compound & symmetry & case & functional & result \\
\hline
V3Nb3Ge2Si & P-62m & no spin & AM05 & density of states within about 0.4 eV of the Fermi energy 1.022 states/eV per atom \\
Na2PbMnP2O8 & P-3m1 & - & SevenNet-l3i5 (machine-learned potential) & softest optical mode frequency at q = 0 (negative if unstable) -109.5 cm-1 \\